First-principles data

Q: What does LAK on r2SCAN geometries give for an O atom (bonded to 2 In and 1 Zn; 3.47 Å from the defect) at an O vacancy (charge +2; the missing O was bonded to 1 In, 1 Ga and 1 Zn; nearest metals In at 2.1 Å, Ga at 2.3 Å, Zn at 2.4 Å, In at 3.0 Å and In at 3.4 Å) in amorphous InGaZnO4 (a-InGaZnO4) (remark: such values missed their lab check; a learned potential made the glass)?
A: The ¹⁷O quadrupole coupling constant (C_Q) is 3.02 MHz.